Calculated properties

With PBE+D3(BJ), we obtain for the neutral hydrogen interstitial in ordered AlAs0.5Sb0.5 [P-4m2, no. 115] (32-atom cell, μi = μi(pure element)) (remark: doubtful: it includes the strain energy of another functional's geometry) an energy of formation of 1.7 eV. With RPBE, we obtain for HfSnO4 [C2/m, no. 12] an average volume per atom of 15 Å³ per atom.